Computed values

compound & symmetry & system & method & remark & result \\
\hline
TaW17MoS35 & Cm, monoclinic & - & optB86b-vdW & - & V/N 17.9 Å³/atom \\
Sc7ZrV7O28(CO4) & Fmm2, orthorhombic & (100) surface & DFT-r2SCAN & - & specific surface energy 2.17 J/m^2 \\
Os2Be2AlSi & C2, monoclinic & - & DFT-r2SCAN & - & density 10.72 g/cm3; crystal binding energy relative to isolated atoms 5.73 eV/atom; Fermi-level density of states 0.917 per eV per atom \\
TlGd2CuO4 & P-3m1, trigonal & - & r2SCAN+U+rVV10 & - & magnetization M 0.00 μB per atom \\
Ba3Hf2O7 & I4/mmm & - & DFT-r2SCAN & - & shear modulus 75 GPa; E 189 GPa \\
Bi12In19IrO48 & R-3 & no spin & r2SCANh & - & formation energy from the elements -1.49 eV/atom \\
Rb5AgPu6Cl36 & R3, rhombohedral & - & r2SCAN+U & the magnetic order is undecided & magnetization M 0.12 μB per atom \\
YMnBi2 & P-3m1, trigonal & neutral Mn monovacancy (V_{Mn}) & DFT-r2SCAN & - & vacancy-induced change in total magnetic moment -6.17 μB \\